optB88-vdW//rev-vdW-DF2 gives the Ru(CH$_{2}$CHCHCH$_{2}$)* + O* → Ru(CH$_{2}$CHCHCH)* + OH* step on the (10-15) surface of Ru (remark: this method puts whole depositions too far uphill) a reaction energy (each species adsorbed separately) of 0.16 eV.
RPBE//rev-vdW-DF2 predicts that Al(CH$_{3}$)$_{3}$* + MoOCl$_{4}$* → Al(CH$_{3}$)$_{3}$Cl* + MoOCl$_{3}$* on Mo(110) (remark: this method puts whole depositions too far uphill; a pose with a barely broken bond is lower) has a reaction energy (each species adsorbed separately) of -0.19 eV.
HSE06-D3(BJ)//r2SCAN+rVV10 gives the reaction O-H* + MoCp2H2 → O-MoH(C5H5)2* + H2 (MoCp2H2 = bis(cyclopentadienyl)dihydridomolybdenum) at a full inhibitor layer of (dimethylamino)trimethylsilane (bound by SiMe3(NMe2) + H* → SiC3H9* + C2H7N; 2.8 per nm²) on a-SiO$_{2}$ (4.1 OH/nm²) (lateral cell area: 1.45 nm²) (remark: not checked against measurements; one patch of a glass that a learned potential made; the slab has a lower form) a reaction energy (from the separated reactants to the adsorbed products) of 1.90 eV and a reaction energy (from the separated reactants to the separated products) of 1.74 eV.